| crystal | space group | functional | result |
|---|---|---|---|
| DyMnO3 | P63cm | r2SCAN+U | electron mass (in the ab plane) 0.69 m_e; electron mass (along c) 11 m_e |
| orthorhombic Sr2CdAsP | Cmc21 | r2SCAN+rVV10 | electron mass (along c) 0.16 m_e; electron mass (along b) 0.16 m_e; electron mass (along a) 0.21 m_e |
| rhombohedral LiTlBi2O6 | R3 | r²SCAN | electron mass (in the ab plane) 0.69 m_e; electron mass (along c) 0.86 m_e |
| TlBiMn2Cl8 | P-1 | r2SCAN+U+rVV10 | electron mass (at 2° from [1−10]) 1.0 m_e; electron mass (at 8° from [11−1]) 9.6 m_e; electron mass (at 13° from [111]) 16 m_e |
| orthorhombic KAgPuSe3 | Cmcm | r2SCAN+rVV10 | electron mass (along a) 3.9 m_e; electron mass (along c) 10 m_e |
| triclinic C15H12O5 | P-1 | r2SCAN+rVV10 | electron mass (at 13° from b) 2.2 m_e; electron mass (at 13° from a) 3.1 m_e |
| SrCa3Mn2O8 | P4mm | r2SCAN+U | electron mass (in the ab plane) 0.29 m_e |
| C10H12N6O | C2/c | r2SCAN+rVV10 | electron mass (along c) 3.6 m_e |
| monoclinic MnSn2F6 | C2/c | r2SCAN+U | electron mass (at 12° from the normal to the bc plane) 0.73 m_e; electron mass (at 12° from c) 0.89 m_e; electron mass (along b) 0.95 m_e |
| triclinic Ba3PbV4O14 | P-1 | r²SCAN | electron mass (at 17° from a) 5.4 m_e; electron mass (at 18° from the normal to the ac plane) 15 m_e |
| orthorhombic K3Ga3As4 | Pnna | r2SCAN+rVV10 | electron mass (along a) 0.12 m_e; electron mass (along c) 0.15 m_e; electron mass (along b) 0.21 m_e |
| trigonal AgMgScF6 | P-31c | r²SCAN | electron mass (in the ab plane) 0.68 m_e; electron mass (along c) 0.64 m_e |